Calculated properties

GGA-PBEsol predicts that VCo3Te4 [P-43m, #215] has a formation energy of -0.06 eV per atom.
MACE-MPA-0+D3(BJ) (machine-learned potential) gives HfTi2O6 [P-31m, #162] a formation energy of -3.38 eV per atom.
vdW-DF3-opt2 predicts that ordered Cd0.75Hg0.25S0.75Se0.25 [Pm, #6] has a formation energy of -0.54 eV per atom.
optB88-vdW predicts that Ba2SeH2 [P-3m1, #164] has a formation energy of -1.37 eV per atom.